First-principles data

an isolated pair of neutral He and As atoms (lowest electronic state found, positive if the As end is positive) was studied in scalar-relativistic r2SCAN, where its dipole moment (0.7 Å apart) equals -1.73 D, its dipole moment (0.8 Å apart) equals -1.69 D, its dipole moment (0.9 Å apart) equals -1.64 D, its dipole moment (1 Å apart) equals -1.56 D, its dipole moment (1.1 Å apart) equals -1.48 D and its dipole moment (1.2 Å apart) equals -1.38 D.